First-principles data

Calculations on Sr2ScNbO6 (space group C2/m) with SCAN0 yield a theoretical band gap of 5.6 eV.
With DFT (PBEsol), we obtain for Pb2ZrTaO6 (space group R3m) a volume of 14 Å3/atom.
Calculations on Fe2CoGe (space group P4/mmm) with r2SCAN+rVV10 yield a volume of 12 Å3/atom.
Calculations on Ni2Ga2Si (space group P-3m1) with HSE06 hybrid DFT yield a lowest optical-branch frequency at the BZ center (negative for an imaginary mode) of 145.9 cm^-1.
Calculations on Mg6SO3Se2 (space group P1) with DFT (PBEsol) yield a static dielectric constant κ of 9.
Calculations on ordered BeGeP1.5Sb0.5 (space group C2) with r2SCAN meta-GGA yield a volume of 19 Å3/atom.
Calculations on HfSnSe2Te2 (space group P-3m1) with rev-vdW-DF2 yield a DOS within ~0.2 eV of E_F of 0.171 states/eV per atom.
Calculations on Al2O3 (space group C2/m) (at the lattice parameters of Ga2O3) with GW (G0W0@r2SCAN) yield a theoretical minimum direct energy gap of 6.688 eV. Experiment gives unstrained Al2O3 (α, R-3c) a band gap of 8.8 eV (300 K).
With DFT (PBEsol), we obtain for In4Se3S2 (space group C2/m) a formation energy of -0.5 eV atom⁻¹.
Calculations on Hf2SSe3 (space group P-1) (on the lattice of Ti2SSe3) with rVV10 yield a lowest optical-branch frequency at the BZ center (negative for an imaginary mode) of 56.59 cm^-1.
Calculations on Ba2Pd (space group I4/mmm) with HSE06 hybrid DFT yield a c44 of 2.84 GPa, a ν_H of 0.358, a longitudinal acoustic velocity (polycrystalline average) of 2.203 km/s, a polycrystalline transverse sound velocity of 1.036 km/s and a θ_D from the mean sound velocity of 100.8 K.
Calculations on Au3NbTe4 (space group P-43m) (-2% biaxial strain in the (110) plane) with r2SCAN0 yield a theoretical minimum direct energy gap of 2.503 eV.